When TS2 for Y–O cleavage in YCl2(H2O)-OY(OH)2(H2O) (Y2O3 cluster model) by F⁻ in water (3 further explicit waters, etchant at 1 mol/L, a path on which the metal first binds the new group; at this point: Y-O breaks and H transfer) is calculated with B3LYP-D4/C-PCM, the length of the Y–O bond to the leaving group is 2.697 angstrom and the imaginary frequency magnitude is 664 cm^-1.